Calculated properties

Within HSE06 with spin–orbit coupling, Pd3V2S8 (space group No. 164) is found to have an undoped electrical conductivity over relaxation time at 900 K of 0.00031 ×10¹⁸ per Ω m s.
Na2AuAs (space group No. 63) was studied in r2SCAN with spin–orbit coupling (remark: The undoped crystal's own electrons and holes change the coefficient by 10 μV/K or more up to 10¹⁹ per cm³ at 600 K and up to 10¹⁹ at 900 K, and the second set's often at heavier doping and lower temperature too. Those values, of which some even have their sign reversed, hang on the gap, and on giving electrons and holes the same relaxation time. r2SCAN usually makes a gap too narrow. HSE06 gives these bands a gap of 0.69 eV), where its intrinsic σ/τ along c at 300 K equals 0.0018 ×10¹⁸ per Ω m s, its intrinsic σ/τ along c at 600 K equals 0.39 ×10¹⁸ per Ω m s and its intrinsic σ/τ along c at 900 K equals 2.8 ×10¹⁸ per Ω m s.